Simulation summary

Q: What does SevenNet-0 (machine-learned potential) give for NiSi2 (space group Fm-3m)?
A: The energy of formation is -0.37 eV per atom.
Experimentally, it has a formation enthalpy of -86.5 kJ/mol (298 K).

Q: What does WC give for a Ti2Zr(10-10) slab (space group P6/mmm) (8.1 Å film) (remark: doubtful: it includes the strain energy of another functional's geometry)?
A: The surface energy is 2.22 J/m².

Q: What does DFT-PBE give for ordered Sn0.75Ge0.25 (space group P-4m2)?
A: The volume is 33.2 Å³ per atom.

Q: What does PBE+D3(BJ) give for Mg substituting for Cu in SnCuO2 (space group P4mm) (1 in 8) (remark: doubtful)?
A: The density of states within about 0.4 eV of the Fermi level is 0.339 states/eV per atom.